When ordered Zn0.25Hg0.75P2 (#12) ((100) in-plane biaxial strain of +1.5%) is calculated with r2SCAN+D3(BJ) (remark: doubtful: a label or description may not fit the structure that was computed), the volume is 20.4 Å³/atom. When CaTaO3 (I4/mcm) is calculated with PBEsol, the volume is 12.3 Å³/atom. When RhNi3Cu4 (I4/mmm) (at 10 GPa) is calculated with PBEsol, the volume is 10.8 Å³/atom. We ran LDA on C3H12AlN (#160) ((11-20) in-plane biaxial strain of +3.6%) and found that its volume is 8.6 Å³/atom. When CePd2Al3In5 (#8) is calculated with PBEsol, the volume is 20.6 Å³/atom. When ilmenite cadmium metastannate (#148) is calculated with PET-MAD-S 1.6 (machine-learned potential), the volume is 13.0 Å³/atom. We ran PBEsol on WPd2Ni2 (#12) and found that its volume is 13.0 Å³/atom. When Ge3Sn3Si2 (Cm) (+1.5% biaxial strain in the (001) plane) is calculated with PBEsol, the volume is 26.5 Å³/atom.